| Crystal | Space group | System | Method | Result |
|---|---|---|---|---|
| BeZnSn₂As₄ | I4̄2m | T/K = 300 | r2SCAN meta-GGA | lattice contribution to the thermal conductivity parallel to a 21 W/mK; lattice thermal conductivity along the b axis 21 W/mK; lattice thermal conductivity along the c axis 17 W/mK |
| SrCoOSe | P6₃mc | T/K = 300 | r2SCAN meta-GGA | lattice component of thermal conductivity (κ_l) 7.6 W/mK; lattice thermal conductivity without isotope scattering 7.7 W/mK; lattice thermal conductivity at a grain size of 100 nm 5.4 W/mK; thermal diffusivity due to phonons 4.1 mm²/s; isochoric volumetric heat capacity 1.86 MJ/(m³ K); heat-capacity-weighted phonon–phonon linewidth in per cent of frequency 1.0 |